| Crystal | Space group | Case | Functional | Remark | Result |
|---|---|---|---|---|---|
| subsurface interstitial O under the Al-terminated NiAl(100) surface | - | the most weakly bound atom of an adsorbed layer of 4.5 O atoms/nm² (3 per cell), with the others left on the surface, most stable site 2.15 to 4.3 Å deep | BEEF-vdW on rescaled rev-vdW-DF2 geometries | the same calculation in rev-vdW-DF2 missed its lab check on pure metals; the layer reconstructs the surface, and other reconstructions may be lower; metastable, as a structure with a displaced host atom lies lower | energy referenced to oxygen adsorbed on the surface 3.18 eV |
| clean monoclinic ZrO$_2$(-111) slab | - | Cl atom (bonded to 2 Zr of the surface) of reacted PCl3 (split into Cl2P (on O and Zr) and Cl (on Zr)), surface concentration Γ = 0.75 nm⁻² | PBEsol ΔSCF on r2SCAN+rVV10 geometries | its lab check passed, but had no case like this; other products may be lower | E$_B$(Cl 2p3/2) (adsorbate-free surface E$_{vac}$ = 0, calibrated to one experimental line) 203.35 eV |
| α-cristobalite SiO2(101) with 4.9 single silanols per nm² | - | band of the O-H stretch of weakly hydrogen-bonded OH bonded to Si (the lower in wavenumber of 2 such; 4 modes per cell) at the reacting site before the step O-H* + MoOCl4 → O-MoOCl3* + HCl, 1.6 nm² cell | DFT (PBEsol) | not checked against measurements; rough, from few k-points | IR band intensity per simulation cell (sum over both field directions parallel to the surface) 2100 km/mol |
| monoclinic HfO2 | P21/c | Lu on Hf's site next to S on O's site, charge 0, spin 1/2, on the O site with 3 Hf at a mean 2.08 Å, about C1 symmetry, nucleus: O with 3 Hf at 2.12 to 2.24 Å and 1 Lu at 2.29 Å, 2.89 Å from the atom with the most spin | DD-PBE0 on HSE06 geometries | this charge is never the stable one | isotropic ¹⁷O HFCC -14.6 MHz; ¹⁷O anisotropic HFCC A$_{aniso}$ (A∥ = A$_{iso}$ + 2A_aniso) -6.36 MHz; ¹⁷O quadrupolar coupling constant C$_Q$ 0.28 MHz; site spin magnetisation (Voronoi-cell integration) 0.042 electrons |
| amorphous phase of In-Ga-Zn-O with 3:2:1 cation stoichiometry | - | Zn atom (bonded to 5 O; 3.89 Å from the defect) at an O vacancy (charge 0; the missing O was bonded to 1 In, 1 Ga and 1 Zn; nearest metals Zn at 2.1 Å, In at 2.3 Å, Ga at 2.5 Å, Ga at 2.6 Å and Zn at 3.2 Å) | HSE06 on r2SCAN geometries | such values missed their lab check; a learned potential made the glass | ⁶⁷Zn NMR quadrupolar coupling parameter C_Q -19.1 MHz |
| cubic trimolybdenum silicide (Mo$_3$Si) | Pm-3n | Cl interstitial migration, exposed to Cl$_2$ at 1 bar, extrapolated from infinite dilution, ignoring compound formation | PBEsol + harmonic transition-state theory on rescaled r2SCAN geometries and vibrations | not checked against measurements; one hop wasn't confirmed by a DFT saddle, so a barrier may be higher | base-10 logarithm of the permeability in atoms per meter per second at 100 °C -82.4; base-10 logarithm of the permeability in atoms per meter per second at 400 °C -38.1; base-10 logarithm of the permeability in atoms per meter per second at 800 °C -17.5 |
| zircon-type hafnium orthosilicate | - | $\mathrm{N_{O}}$ defect, total magnetic moment 1 μB for q = +2 and 0 μB for q = +1, metastable configuration at q = +1 | HISS | one charge is never the lowest (negative U); the same atoms are lower as another defect; such values missed their lab check | 0 K emission peak width (FWHM) for capture of a CBM electron by the +2 charge state 0.65 eV |
| cubic rhodium aluminide (RhAl) | Pm-3m | vacancy-assisted Sn migration, substitutional on the Al site, paired with V_Al | r2SCAN meta-GGA | - | net atomic charge of Sn from Bader analysis, lowest-energy state 0.73 e; local magnetic moment on Sn in the most stable configuration 0 μB; relaxation volume Ω$_{rel}$ of the lowest-energy state 1.6 Å^3; nearest tin-rhodium separation in the lowest-energy state 2.60 Å; nearest tin-aluminum separation in the lowest-energy state 3.02 Å |
| amorphous phase of In-Ga-Zn-O with 2:3:1 cation stoichiometry | - | Ga atom (bonded to 4 O; 3.54 Å from the defect) at an O vacancy with one H 3.0 Å away (charge -1; as H on metal; the missing O was bonded to 2 Ga and 1 Zn; the metals nearest to the vacant site are Zn at 1.8 Å, In at 2.0 Å, In at 2.5 Å, Ga at 3.3 Å and Ga at 3.5 Å) | r2SCAN meta-GGA | such values missed their lab check; a learned potential made the glass; metals trap two of the electrons, and in HSE06 such forms are almost never as stable as charge +1; includes a lasting rearrangement of the glass | nuclear quadrupole coupling constant C_Q of ⁷¹Ga 11.9 MHz; η$_Q$ 0.79 |
| oxygen-vacancy–nitrogen complex near the interface of an amorphous SiO$_2$ film on amorphous InGaZnO$_4$ | - | d$_{int}$ = 2.2 Å (in a-InGaZnO$_4$, from interface #2) | HSE06 hybrid DFT | one site in one model; the defect moves or rebonds away from this site | net spin polarization N↑ − N↓ in charge state +3 2 μB; N–O bond length, the shortest bond of the N atom, in charge state +3 1.222 Å; IAO charge on the nitrogen atom (q = +3) -0.14 e; largest atomic Hirshfeld spin population, on N, charge state +3 1.01 μB |
| amorphous In-Ga oxide (In:Ga = 1:5) | - | O atom (neighbours Ga at 1.95 Å (which has 4 O), Ga at 1.98 Å (5 O), Ga at 2.01 Å (5 O), Ga at 2.27 Å (5 O); 3.87 Å from the defect) at an O vacancy (charge +2; the missing O was bonded to 1 In and 2 Ga; nearest metals Ga at 2.4 Å, Ga at 2.6 Å, In at 2.6 Å, In at 3.0 Å and Ga at 3.1 Å) | LAK with a full core hole on r2SCAN geometries | such values missed their lab check; a learned potential made the glass; includes a lasting rearrangement of the glass | O K-edge absorption onset shift relative to the same atom without the defect 0.44 eV; shift in the center of gravity of the O K-edge absorption relative to the same atom without the defect -0.57 eV |
| Rh atom inserted into amorphous Si$_4$O$_5$N$_2$ | - | net charge +1, Fermi energy at midgap, cell average over ground-state sites | r2SCAN meta-GGA | not checked against measurements; a learned potential made the glass | solution energy referenced to bulk Rh 2.85 eV; incorporation energy relative to an isolated Rh atom -2.55 eV |
| rutile SnO2 | P42/mnm | As on O's site, with the pure elements as reservoirs | r2SCAN with HSE06 band edges | an unsure finite-size correction; not checked against measurements | formation energy for E$_F$ in the middle of the band gap 3.40 eV; stable charge state q at midgap E$_F$ 5 e |
| low-density amorphous structure of InGaZnO$_4$ at 5.53 grams per cubic centimetre | - | Zn atom (neighbours O at 1.96, 1.97, 2.04 and 2.05 Å; nearest metal In at 3.13 Å; 5.34 Å from the defect) at an O vacancy holding one H (charge 0; as H on metal; the missing O was bonded to 2 In and 1 Ga; nearest metals In at 1.7 Å, In at 2.1 Å, Ga at 2.9 Å, Zn at 3.0 Å and Ga at 3.1 Å) | r2SCAN meta-GGA | a learned potential made the glass; it may ionize in a larger cell; this form is never the stable one in HSE06 | atomic s spin population ρ$_s$ in the PAW sphere 0.004 electrons; α minus β p-electron population in the atom's PAW sphere 0.003 electrons; d contribution to the atomic spin moment inside the PAW sphere 0.002 electrons |
| amorphous gallium zinc oxide with an atomic Ga:Zn ratio of 1:5 | - | Zn atom (bonded to 4 O at 1.97 to 2.09 Å), defect-free, melt-quenched sample 4 | HSE06 on r2SCAN geometries | such values missed their lab check; a learned potential made the glass; the sign means little, as η is near 1 | ⁶⁷Zn NMR quadrupolar coupling parameter C_Q -18.1 MHz |
| β-gallia | - | ($\mathrm{Ca_{Ga}}$–$\mathrm{Cl_{O}}$) defect complex, charge +2, spin 1, on the Ga site with 4 O at a mean 1.84 Å and the O site with 3 Ga at a mean 1.91 Å, about C1 symmetry, nucleus: Ca with 6 O at 2.11 to 2.58 Å and 1 Cl at 2.60 Å, part of the defect, 2.18 Å from the atom with the most spin | HSE06 hybrid DFT | the isotropic part lacks core polarization | A$_{iso}$(⁴³Ca) -4.18 MHz; anisotropic ⁴³Ca hyperfine constant b (A∥ = a + 2b) -1.54 MHz |